Within r²SCAN+rVV10, the etch step (*Ge)(*GeH)(*Si)Si(OH) + HCl(g) → (*Ge)(*Si)SiCl(OH) + *GeH2 (HCl breaking the Si-Ge dimer bond) on Si0.5Ge0.5(100), with OH on each dimer's Si and H on its Ge, on alternate sides of the row (at the Si that starts bonded to O at 1.66, Si at 2.36, Ge at 2.40 and Ge at 2.46 Å, whose 2.46 Å bond breaks, 1.22 nm² cell) (remark: one random arrangement of the alloy) is found to have a r(Si–Cl) (newly formed bond, product) of 2.08 Å and a r(Ge–H) (newly formed bond, product) of 1.53 Å.